Calculated properties

| formula | symmetry | functional | result |
|---|---|---|---|
| SrY₂Ni₄Ga₂ | C2/m | r2SCAN | occupation n_4d per Y atom 2.1; DOS-weighted average of E − E_F over occupied Y 4d states -2.12 eV; occupation n_3d per Ni atom 8.9; DOS-weighted average of E − E_F over occupied Ni 3d states -1.85 eV; occupation n_4s per Ga atom 1.3; DOS-weighted average of E − E_F over occupied Ga 4s states -6.96 eV |
| Sc6Ge2BiTe3 | C2/m | r2SCAN | occupation n_3d per Sc atom 1.8; DOS-weighted average of E − E_F over occupied Sc 3d states -2.48 eV; occupation n_4s per Ge atom 1.5; DOS-weighted average of E − E_F over occupied Ge 4s states -8.52 eV; occupation n_4p per Ge atom 3.5; DOS-weighted average of E − E_F over occupied Ge 4p states -2.07 eV |